{"compound": "SrHfV2O8", "space_group": "C2/m", "system": "(101) surface, ending in 2 O over 2 O and V, from the bulk band edges", "method": "HSE06", "ionization potential [eV]": 8.50}
{"compound": "ordered MoSe1.5S0.5", "space_group": "P3m1", "system": "point defect Se_i, growth conditions most conducive to defect formation", "method": "r²SCAN+rVV10 with HSE06 band edges", "formation energy for EF in the middle of the band gap [eV]": 3.73}
{"compound": "HfO2", "system": "Fe migration by the interstitial mechanism, monoclinic, charge 0, unpaired electrons: 2", "method": "r2SCAN", "remark": "this method missed its lab check", "hopping barrier within the (1 0 0) plane [eV]": 2.36}
{"compound": "(110)-oriented Cu2ZnSiTeSe3 surface", "space_group": "Cm", "system": "top layer half a layer of Zn, then Te, from the bulk band edges", "method": "r2SCAN", "ionization potential [eV]": 4.44}
{"compound": "GaN", "system": "Pt migration by the interstitial mechanism, wurtzite, charge 0", "method": "RPA+ on r²SCAN's orbitals", "remark": "this method missed its lab check", "hopping barrier within the (0 0 1) plane [eV]": 1.14}
{"compound": "hafnon (hafnium orthosilicate)", "system": "Ti_Hf-Vac_Si", "method": "PBE0", "remark": "Ti_Hf–v_Si can rearrange into a lower defect", "(-1/-3) CTL above the VBM [eV]": 3.30}
{"compound": "roquesite (copper indium sulfide)", "system": "point defect In_S", "method": "r²SCAN with HSE06 band edges", "(+1/0) CTL above the VBM [eV]": 1.04, "(+1/0) CTL below the CBM [eV]": 0.15}
{"compound": "Sr2NBr", "space_group": "R-3m", "system": "(10-14) surface, ending in Sr over NBr, from the bulk band edges", "method": "HSE06", "ionization potential [eV]": 3.66}
{"compound": "HoMoB4", "space_group": "Pbam", "system": "Si on B's site, site 4h at 0.21 0.81 0.5, in the growth that favours it most", "method": "r²SCAN with HSE06 band edges", "remark": "further charges may be stable", "ΔEf(q = +1) with the Fermi energy at the VBM [eV]": 0.69, "ΔEf(q = 0) with the Fermi energy at the VBM [eV]": 1.19}
{"compound": "K3PaSn2S6", "space_group": "C2/m", "system": "Pa on Sn's site, in the growth that favours it most", "method": "r²SCAN+rVV10 with HSE06 band edges", "remark": "further charges may be stable", "formation energy for EF in the middle of the band gap [eV]": 0.99}
{"compound": "BaS2", "space_group": "C2/c", "system": "P on S's site", "method": "r²SCAN+rVV10 with HSE06 band edges", "no. of unpaired electrons for defect charge +1": 0.00, "no. of unpaired electrons for defect charge 0": 1, "no. of unpaired electrons for defect charge -1": 0.00}
{"compound": "(001)-oriented La5MgRe3O16 surface", "space_group": "P-1", "system": "top layer half a layer of La, then O", "method": "r2SCAN", "specific surface energy [J/m2]": 1.36}
{"compound": "Y2Rh3Ge", "space_group": "R-3m", "system": "(0001) surface, ending in half a plane of Ge over Y", "method": "r2SCAN", "specific surface energy [J/m2]": 1.74}
{"compound": "C-type scandia", "system": "F_O-Vac_Sc", "method": "PBE0", "remark": "at or just beyond a band edge in HSE06", "(-2/-4) CTL above the VBM [eV]": 6.35, "(-2/-4) CTL below the CBM [eV]": 0.10}
{"compound": "YBiO4", "space_group": "C2/c", "system": "neutral Y vacancy, Y-rich", "method": "r2SCAN", "formation energy without structural relaxation [eV]": 16.88, "change in net magnetisation [μB]": 1}
{"compound": "(100)-oriented BaYAgO3 surface", "space_group": "P2_1/m", "system": "top layer Ba, then O, from the bulk band edges", "method": "HSE06", "ionization potential [eV]": 2.35}